MACE-MPA-0 (machine-learned potential) gives the (10-10) trigonal GaAl5As6 surface (P31m) (6.1 Å film) a surface formation energy of 0.60 J/m^2.